Computed values

## Pt₂BiSe₃ [R3̄m, No. 166], In_Bi, 1 out of 4
r2SCAN+D3(BJ) results
average DOS within approximately ±0.4 eV of the Fermi level: 0.373 states/eV per atom

## Ag5Cu2Au [Pmm2]
r2SCAN results
crystal density: 11.28 g/cm^3
avg. NN distance r_NN: 2.723 angstrom
unit-cell parameter a: 2.915 angstrom
lattice parameter b: 5.821 angstrom
cell parameter along the c axis: 7.493 angstrom
average nearest-neighbor distance around Cu (CN = 11): 2.738 angstrom

## Ca₂ZnSn [P4/mmm, No. 123]
PBEsol results
average DOS within approximately ±0.4 eV of the Fermi level: 0.433 states/eV per atom

## MgCu₂P₂O₈ [P1, No. 1], v_Cu[0] (site 2 of 2), 26-atom supercell, elemental reference states
PBEsol results
E_form: 2.63 eV

## NaAg₂Cl₃(001) surface [I4/mmm, No. 139], t_film = 16.4 Å
HSE06 results
avg. NN distance r_NN: 2.782 angstrom
separation of the film's two opposite outermost atomic planes: 14.18 angstrom
minimum atomic pair distance r_min: 2.746 angstrom

## Ag5Cu4 [Fmmm]
MEAM (force field) results
second-order elastic constant C44: 60.22 GPa
Voigt-Reuss-Hill Poisson ratio ν_VRH: 0.339
longitudinal sound velocity v_l (polycrystalline): 4.246 km s⁻¹
S-wave velocity of the polycrystalline material: 2.095 km s⁻¹
θ_D from elastic constants: 286.7 K

## RbAlBiH [P3m1]
HSE06 results
cell volume per atom: 28.3 Å^3/atom

## Zr₂Ta₃Ge₄ [P2₁/c, No. 14], Nb_Ta (14-fold site), 1 out of 12
PBEsol results
substitutional energy: -0.24 eV

## BiInF₆(112̄0) surface [R3̄, No. 148], t_film = 11.7 Å
LDA results
ionisation energy: 8.56 eV

## CdI2-type silicon(IV) sulfide, In_Si, 1 out of 9
r2SCAN+D3(BJ) results
unit-cell parameter a: 3.314 angstrom
cell parameter along the c axis: 5.909 angstrom
avg. dopant–NN distance (6 neighbors): 2.522 angstrom
per-atom volume change ΔV/V_0: 3.498 %

## Hf₅TaRu₆ [Immm, No. 71], Hf_Ru[0] (next to 6 Hf, 6 Ru and 2 Ta), 24-atom supercell, elemental reference states
r2SCAN+SOC results
remark: doubtful: it includes the strain energy of another functional's geometry
E_form: 2.63 eV

## Cs₂AgAuTe₂ [P6̄m2, No. 187]
PBEsol results
remark: without LO-TO splitting
top zone-centre optical mode: 145 1/cm

## Cu₂HgGeS₂Te₂(110) surface [Fmm2, No. 42], t_film = 5.8 Å
SG4 results
calculated smallest direct gap: 0.592 eV

## SrRh₂B₂N [I4/mmm, No. 139], v_B[0], supercell of 30 atoms
TM results
average DOS within approximately ±0.4 eV of the Fermi level: 0.521 states/eV per atom

## Ta₃Nb₃Co₄Cu₂ [I4/mmm, No. 139]
r2SCAN results
average DOS within approximately ±0.4 eV of the Fermi level: 0.966 states/eV per atom
ΔH_mix relative to Ta₃Co₂Cu (P4/mmm) and Nb₃Co₂Cu (P4/mmm): 1.344 meV atom⁻¹

## ilmenite-type ZnTiO3 [R-3], Re substituting for Ti, 1 in 8
HSE06 results
remark: doubtful: differences from other cells or methods may come from unequal k-meshes, smearings or other settings
maximum local spin moment: 1.703 μB

## ordered Mg₀.₈Zn₀.₂Ag [P4/mmm, No. 123]
PBEsol results
formation energy per atom: -0.22 eV/atom

## Cr₄Fe [C2/m, No. 12]
PBEsol results
minimum optical phonon frequency ω_min at the Γ point (imaginary modes negative): 157.8 1/cm

## Y2GaTe [Cmcm], (001) surface, 4.1 Å film
HISS results
average DOS within approximately ±0.2 eV of the Fermi level: 0.476 states/eV per atom

## In₂PN [Pmc2₁, No. 26]
SCAN results
remark: doubtful: it includes the strain energy of another functional's geometry
ΔH_mix relative to InN (P63mc) and InP (P63mc): 104.5 meV atom⁻¹

## CdZnSiO₄ [Cm, No. 8], Au_Zn (3-fold site), 1 out of 4
PBEsol+D3(BJ) results
total spin magnetic moment of the cell: 0.931 μB
maximum local spin moment: 0.382 μB

## SrRuTeO₆ [P312, No. 149], Teᵢ[0], supercell of 27 atoms
HSE12 results
calculated maximum gap around the Fermi energy: 1.629 eV
calculated electronic gap between occupied and empty levels: 1.629 eV
total spin magnetic moment of the cell: 4 μB
maximum local spin moment: 1.311 μB

## HfTe4 [P4/mcc], (110) surface, 13.8 Å film
PET-OMat-S (machine-learned potential) results
γ_surf: 0.14 J/m^2

## Cd₃HgZn₂S₆ [P3m1, No. 156], P_S (site 5 of 6), 1 out of 18
PBEsol results
substitutional energy: 1.96 eV

## Hf₃SnO₈ [C2/m, No. 12], v_O[0] (site 2 of 3), 36-atom supercell, elemental reference states
PBEsol results
E_form: 4.50 eV

## Ti₂WCuAl₈ [Amm2, No. 38], Hg_Al (next to 6 Al, 2 Cu, 2 Ti and 2 W), 1 out of 24
HSE06 results
remark: doubtful: it includes the strain energy of another functional's geometry
substitutional energy: 0.80 eV

## Cu₄ZnAl(010) surface [C2/m, No. 12], t_film = 5.2 Å
PBEsol results
workfunction: 4.42 eV

## Ti₂CuSn [P4/mmm, No. 123], Pd_Cu, 1 out of 8
r2SCAN results
average DOS within approximately ±0.4 eV of the Fermi level: 0.976 states/eV per atom

## HfPtSi2 [Pmn21]
r2SCAN results
unit-cell parameter a: 4.055 angstrom
lattice parameter b: 5.768 angstrom
cell parameter along the c axis: 5.258 angstrom

## RaGa2Br6, sheet
HSE06 results
calculated maximum gap around the Fermi energy: 4.495 eV
calculated electronic gap between occupied and empty levels: 4.495 eV

## Au₅Cu, (100) surface slab, thickness t ≈ 10 Å
BEEF-vdW results
workfunction: 5.09 eV

## GaAl₂Sb₃ [P2, No. 3], v_Ga[0], 24-atom supercell, elemental reference states
HSE06 results
remark: doubtful: it includes the strain energy of another functional's geometry
E_form: 3.17 eV